Calculated properties

Compound & Symmetry & System & Functional & Remark & Result \\
\hline
SrGeCl6 & Fm-3m & - & HISS & - & calculated smallest direct gap 3.780 eV; G_VRH 8.87 GPa; E_VRH 23.83 GPa; elastic stiffness constant C11 64.46 GPa; elastic stiffness constant C12 5.99 GPa; elastic stiffness constant C44 2.79 GPa \\
Ti2CSi & Pmn2_1 & - & DFT-PBEsol & - & resistivity ρ at 300 K 35.0 uOhm cm \\
Mg2PN3 & Cmc2_1 & +2% biaxial strain parallel to (100) & DFT-r2SCAN & - & energy difference ΔE with respect to the unstrained lattice 7.699 meV/atom; direction-averaged in-plane stress σip (positive for tension) 5.970 GPa \\
MgAgScTe3 & Cm & - & PET-OMat-S (machine-learned potential) & - & compression modulus 34 GPa \\
MgSc2Hf & P4/mmm & - & r2SCAN+SOC & - & atomic volume 23.4 Å³/atom \\
Sr2CdBi2 & Cmc2_1 & - & HISS & - & calculated band gap 0.68 eV \\
Cd7Sn & Fm-3m & keeping the Ag7Sn lattice & HSE12 & - & near-Fermi-level density of states (DOS, window half-width ≈ 0.2 eV) 0.268 states/eV per atom \\
Cs3WO3F3 & R3 & - & DFT-PBEsol & - & mass density 5.389 g/cm^3; avg. NN distance rNN 2.230 angstrom; a 6.697 angstrom; unit-cell edge length c 16.36 angstrom; average bond length from Cs to its 6 closest atoms 3.018 angstrom \\
Ba3TiSn2O9 & P-3m1 & - & DFT-PBEsol & - & formation enthalpy -2.62 eV atom⁻¹ \\
Mo2SiGe & Pmmm & - & BEEF-vdW & - & atomic volume 15.2 Å³/atom \\
TiTaNb2C2 & P3m1 & - & DFT-PBEsol & - & atomic volume 13.5 Å³/atom \\
V2B & I4/mcm & - & PBEsol+DMFT & - & highest long-lived on-site d-electron moment in the paramagnetic (PM) phase 0.114 Bohr magnetons; maximum equal-time d-shell moment 1.810 Bohr magnetons; quasiparticle mass enhancement 1/Z 1.216 \\
Mo2CuRh & Pmm2 & - & DFT-HSE06 & - & calculated band gap 0.00 eV \\
Y2BiO2 & I4/mmm & - & HISS & - & near-Fermi-level density of states (DOS, window half-width ≈ 0.2 eV) 0.094 states/eV per atom \\
Mg2V2O7 & C2/m & -1.5% biaxial strain parallel to (100) & revM11 & - & calculated band gap 9.80 eV \\
GaAl2BN4 & I-4 & at 6 gigapascals & TM & - & atomic volume 9.1 Å³/atom \\
Ca4Mg2BiAsSb2 & Pm & - & PET-MAD-S 1.6 (machine-learned potential) & without LO-TO splitting & highest Γ-point phonon frequency 299 1/cm \\
SnGe3C2 & Cm & at 8 gigapascals & DFT-PBEsol & without LO-TO splitting & highest Γ-point phonon frequency 1064 1/cm \\
WGe & P4/nmm & - & vdW-DF3-opt2 & - & lowest Γ-point phonon frequency excluding acoustic modes (imaginary reported as negative) 139.4 1/cm \\
Ba2SrRuS6 & I4/m & - & DFT-PBEsol & - & mass density 4.538 g/cm^3; avg. NN distance rNN 2.531 angstrom; a 6.475 angstrom; unit-cell edge length c 11.45 angstrom; average distance from the S site to its first coordination shell 2.331 angstrom \\
ZnCd2HgSe4 & Cm & - & Stillinger-Weber (force field) & - & transverse wave speed cT in a polycrystalline solid 2.096 km/s; Debye temperature (elastic) 233.6 K \\
MgTiPdIn & F-43m & - & PET-MAD-S 1.6 (machine-learned potential) & - & G_VRH 18.97 GPa; E_VRH 53.34 GPa; elastic stiffness constant C11 109.1 GPa; elastic stiffness constant C12 87.01 GPa; elastic stiffness constant C44 27.29 GPa; Poisson's ratio νH in the Hill approximation 0.406 \\
CsRbCaClI3 & Imm2 & - & DFT-r2SCAN & - & relative permittivity εr (electronic contribution, averaged over directions) 2.859; polarization-averaged long-wavelength refractive index 1.691 \\
Cd2Al2O5 & R3m & - & MACE-MPA-0 (machine-learned potential) & - & G_VRH 31.43 GPa; E_VRH 87.55 GPa; elastic stiffness constant C11 164.8 GPa; elastic stiffness constant C12 121.3 GPa; elastic stiffness constant C13 92.80 GPa; elastic stiffness constant C33 307.4 GPa \\